Simulation summary

With RPBE//rev-vdW-DF2, we obtain for Al(N(CH3)2)2Cp adsorbed on Al/Ru-terminated RuAl(110) (remark: the same calculation in rev-vdW-DF2 missed its lab check on binding energies; an adsorbate's ring lies on the surface, and has nearly left its metal) a harmonic free energy of adsorption at 10 Pa (200 °C) of 0.34 eV, a harmonic free energy of adsorption at 10 Pa (300 °C) of 0.72 eV and a harmonic free energy of adsorption at 10 Pa (400 °C) of 1.09 eV.
With DD-r2SCAN, we obtain for the F-Mg pair (F_i–Mg_Si) in 4H-SiC (in its lowest form at each charge) (remark: not checked against measurements) a relaxation volume (charge -1, Fermi level at the valence band top) of 16.0 Å³, a relaxation volume (charge -1, Fermi level at the conduction band bottom) of 15.5 Å³, a slope of the formation energy with tensile biaxial strain in the (001) plane (charge -1, Fermi level at the valence band top) of -303 meV/%, a slope of the formation energy with tensile strain under uniaxial stress along [100] (charge -1, Fermi level at the valence band top, minimum over orientations) of -122 meV/% and a slope of the formation energy with tensile strain under uniaxial stress along [100] (charge -1, Fermi level at the valence band top, maximum over orientations) of -120 meV/%.